{"compound": "boron nitride", "space_group": "F-43m", "method": "r2SCAN meta-GGA", "powder d_eff [pm/V]": 2.09, "largest second-harmonic generation d coefficient for all-parallel polarisations [pm/V]": 2.85, "index of refraction (n)": 2.111, "Miller's rule coefficient Δ [pm/V]": 0.051, "lab value": "refractive index = 2.117 (cubic (zincblende), at 589 nm, 300 K)"}
{"compound": "InAg2BS4", "space_group": "I-4", "method": "r2SCAN meta-GGA", "frequency of the most intense IR-active phonon [1/cm]": 595, "intensity of the strongest IR band [km/mol]": 1298, "IR intensity summed over all modes [km/mol]": 2736, "highest infrared-active longitudinal optical mode frequency [1/cm]": 621}